Computed values

At the PBEsol level, the band of the Ru-O stretch of OH bonded to Ru (one mode per cell) at the reacting site after the step O-Ru(C5H5)* + H2O → O-Ru(OH)* + CpH (earlier: RuCp2 binds at O-H and loses Cp as CpH) on hydroxylated (101) face of α-cristobalite SiO2 with 4.9 OH nm⁻² present as single silanols (lateral cell size 1.6 nm²) (remark: such values missed their lab check in r2SCAN+rVV10; the product may have lower forms; less sure, as it couples to atoms that were held) shows a ν̃_harm of 604 cm⁻¹.
According to rev-vdW-DF2, the band of the N-H stretch of hydrogen-bonded NH bonded to Ga and Hf (one mode per cell) at the reacting site after the step N-H* + HfCl4 → N-HfCl3* + HCl on GaN(10-10), with one NH2 on each top Ga and one H on each top N (1.0 nm² cell) (remark: the product may have lower forms) has a ν̃_harm of 3116 cm⁻¹.
At the PBEsol level, the band of the free N-H stretch of hydrogen-bonded NH2 bonded to Hf and Si (one mode per cell) at the reacting site after the step N-HfCl2(NH2)* + NH3 → N-HfCl(NH2)2* + HCl (earlier: HfCl4 binds at N-H and loses Cl as HCl, then NH3 replaces the grafted group's Cl with NH2, releasing HCl) on β-Si3N4(0001) with 6.0 NH2/nm² and 6.0 NH/nm² (lateral cell size 1.5 nm²) (remark: such values missed their lab check in r2SCAN+rVV10; the product may have lower forms) shows a ν̃_harm of 3370 cm⁻¹.
According to r2SCAN+rVV10, the band of the As-H stretch of AsH2 bonded to Si (the higher in wavenumber of 2 such; one mode per cell) at the reacting site after the step AsH3(g) → AsH2* + H* (at the two atoms of one dimer (bare Si and bare C)) on clean Si(001)-2×1 (2.4 nm² cell) (remark: the product may have lower forms) has a ν̃_harm of 2167 cm⁻¹, a Morse-corrected vibrational frequency of 2090 cm⁻¹ and a harmonic vibrational frequency upon H-to-D isotopic substitution of 1543 cm⁻¹.